DFT results

When Ag_6 on TiN(111):F, with F in all sites of the next N layer (lowest form found, unreacted with the surface) is calculated with r2SCAN+rVV10 (remark: this method missed its lab check; a larger cell may hold a lower, longer shape; an idealized termination), the cluster binding energy per atom vs. separated adatoms on the surface (positive = bound) is 1.53 eV, the E_detach (one atom to an isolated adatom) is 2.42 eV, the formation energy per atom relative to the bulk metal is 1.43 eV, the binding energy per atom relative to free atoms (positive = bound) is 1.74 eV, the E_4 + E_2 − EN (adsorbed clusters, N the total number of atoms) is 2.55 eV and the E_3 + E_3 − EN (adsorbed clusters, N the total number of atoms) is 3.02 eV.
When a 4-atom Ag cluster on α-cristobalite SiO2(101) with 4.9 F per nm² (lowest form found, unreacted with the surface) is calculated with HSE06+D3(BJ)//r2SCAN+rVV10 (remark: the same calculation in r2SCAN+rVV10 missed its lab check), the cluster binding energy per atom vs. separated adatoms on the surface (positive = bound) is 1.02 eV, the binding energy per atom relative to free atoms (positive = bound) is 1.27 eV and the E_2 + E_2 − EN (adsorbed clusters, N the total number of atoms) is 1.07 eV.
When a 4-atom Bi cluster on graphene (lowest form found, unreacted with the surface) is calculated with r2SCAN+rVV10 (remark: this method missed its lab check), the cluster binding energy per atom vs. separated adatoms on the surface (positive = bound) is 1.91 eV, the E_detach (one atom to an isolated adatom) is 3.29 eV, the binding energy per atom relative to free atoms (positive = bound) is 2.09 eV and the E_2 + E_2 − EN (adsorbed clusters, N the total number of atoms) is 3.18 eV.
We ran r2SCAN+rVV10 on Al6 cluster on freestanding monolayer MoS2 with one in 16 top S atoms missing (lowest form found, unreacted with the surface) (remark: this method missed its lab check; each separated part has a vacancy of its own) and found that its cluster binding energy per atom vs. separated adatoms on the surface (positive = bound) is -0.12 eV, its E_detach (one atom to an isolated adatom) is -0.12 eV, its E_4 + E_2 − EN (adsorbed clusters, N the total number of atoms) is -1.04 eV and its E_3 + E_3 − EN (adsorbed clusters, N the total number of atoms) is -0.72 eV.
When a 5-atom W cluster on bare θ-TaN(0001), ending in Ta (lowest form found, unreacted with the surface) is calculated with r2SCAN+rVV10 (remark: this method missed its lab check; a larger cell may hold a lower, longer shape; the program warned about an electronic state; the slab's magnetism may be an artefact), the cluster binding energy per atom vs. separated adatoms on the surface (positive = bound) is 0.64 eV, the E_detach (one atom to an isolated adatom) is 0.45 eV, the formation energy per atom relative to the bulk metal is 1.23 eV, the binding energy per atom relative to free atoms (positive = bound) is 7.13 eV and the E_3 + E_2 − EN (adsorbed clusters, N the total number of atoms) is 0.87 eV.
We ran r2SCAN+rVV10 on Ag_5 on single-layer WSe2 (lowest form found, unreacted with the surface) (remark: this method missed its lab check; the program warned about an electronic state; the flat form isn't level) and found that its cluster binding energy per atom vs. separated adatoms on the surface (positive = bound) is 1.04 eV, its E_detach (one atom to an isolated adatom) is 1.42 eV, its formation energy per atom relative to the bulk metal is 1.43 eV, its binding energy per atom relative to free atoms (positive = bound) is 1.75 eV and its E_3 + E_2 − EN (adsorbed clusters, N the total number of atoms) is 1.71 eV.
When Cu_3 on Cl-terminated Si(100)-(2×1), one Cl per dimer atom (lowest form found, unreacted with the surface) is calculated with PBEsol (remark: the same calculation in r2SCAN+rVV10 missed its lab check; an atom lies within the surface; rests on an intact structure that is metastable against reacting with the surface; the flat form isn't level), the cluster binding energy per atom vs. separated adatoms on the surface (positive = bound) is 0.42 eV, the E_detach (one atom to an isolated adatom) is 0.93 eV, the formation energy per atom relative to the bulk metal is 1.16 eV and the binding energy per atom relative to free atoms (positive = bound) is 2.92 eV.
When a cluster of 5 Mo atoms on the bare TiC(100) surface (lowest form found, unreacted with the surface) is calculated with RPBE (remark: the same calculation in r2SCAN+rVV10 missed its lab check), the cluster binding energy per atom vs. separated adatoms on the surface (positive = bound) is 1.07 eV, the E_detach (one atom to an isolated adatom) is 0.81 eV, the formation energy per atom relative to the bulk metal is 1.42 eV and the binding energy per atom relative to free atoms (positive = bound) is 4.23 eV.
When a 5-atom gold cluster supported on bare β-Si3N4(0001) (lowest form found, unreacted with the surface) is calculated with r2SCAN+rVV10 (remark: this method missed its lab check; the surface is metastable, as it has a lower form), the cluster binding energy per atom vs. separated adatoms on the surface (positive = bound) is 0.61 eV, the E_detach (one atom to an isolated adatom) is 0.60 eV, the formation energy per atom relative to the bulk metal is 0.42 eV, the binding energy per atom relative to free atoms (positive = bound) is 3.40 eV and the E_3 + E_2 − EN (adsorbed clusters, N the total number of atoms) is 0.19 eV.
We ran HSE06+D3(BJ)//r2SCAN+rVV10 on a 2-atom Cu cluster on bare Si0.5Ge0.5(100), with buckled dimers (p(2×2)) (lowest form found, unreacted with the surface) (remark: the same calculation in r2SCAN+rVV10 missed its lab check; the program warned about an electronic state) and found that its cluster binding energy per atom vs. separated adatoms on the surface (positive = bound) is 0.36 eV, its E_detach (one atom to an isolated adatom) is 0.72 eV and its binding energy per atom relative to free atoms (positive = bound) is 2.91 eV.
When Sn_4 cluster adsorbed on Ta(110) (lowest form found, unreacted with the surface) is calculated with RPBE (remark: the same calculation in r2SCAN+rVV10 missed its lab check), the cluster binding energy per atom vs. separated adatoms on the surface (positive = bound) is 0.27 eV, the E_detach (one atom to an isolated adatom) is 0.48 eV, the binding energy per atom relative to free atoms (positive = bound) is 3.86 eV and the E_2 + E_2 − EN (adsorbed clusters, N the total number of atoms) is 0.53 eV.
When a cluster of 3 Ru atoms on W(110) precovered with 0.5 ML of O at threefold sites in a (2×1) pattern (lowest form found, including any reaction with the surface) is calculated with r2SCAN+rVV10 (remark: this method missed its lab check; it reacts with the surface, and a lower structure may well be missing), the cluster binding energy per atom vs. separated adatoms on the surface (positive = bound) is 0.73 eV, the formation energy per atom relative to the bulk metal is 0.97 eV and the binding energy per atom relative to free atoms (positive = bound) is 5.70 eV.
We ran PBEsol on Sn_3 cluster adsorbed on Cu(100) (lowest form found, unreacted with the surface) (remark: the same calculation in r2SCAN+rVV10 missed its lab check) and found that its cluster binding energy per atom vs. separated adatoms on the surface (positive = bound) is 0.13 eV and its E_detach (one atom to an isolated adatom) is 0.25 eV.
We ran PBEsol on Co_2 cluster on the clean m-HfO2(-111) surface (lowest form found, unreacted with the surface) (remark: the same calculation in r2SCAN+rVV10 missed its lab check; rests on an intact structure that is metastable against reacting with the surface) and found that its cluster binding energy per atom vs. separated adatoms on the surface (positive = bound) is 1.03 eV and its E_detach (one atom to an isolated adatom) is 2.06 eV.
We ran PBEsol on a supported Al_5 cluster on bare α-Al2O3(0001) (lowest form found, unreacted with the surface) (remark: the same calculation in r2SCAN+rVV10 missed its lab check) and found that its cluster binding energy per atom vs. separated adatoms on the surface (positive = bound) is 0.54 eV, its E_detach (one atom to an isolated adatom) is 0.89 eV, its formation energy per atom relative to the bulk metal is 0.53 eV, its binding energy per atom relative to free atoms (positive = bound) is 3.28 eV and its E_3 + E_2 − EN (adsorbed clusters, N the total number of atoms) is 1.68 eV.
We ran PBEsol on Co_3 cluster adsorbed on Ti(0001) (lowest form found, unreacted with the surface) (remark: the same calculation in r2SCAN+rVV10 missed its lab check; includes a change of the slab's own moment; the program warned about an electronic state; the slab's magnetism may be an artefact; its magnetic state differs between methods) and found that its cluster binding energy per atom vs. separated adatoms on the surface (positive = bound) is 0.03 eV, its E_detach (one atom to an isolated adatom) is 0.13 eV, its formation energy per atom relative to the bulk metal is 0.01 eV and its binding energy per atom relative to free atoms (positive = bound) is 5.81 eV.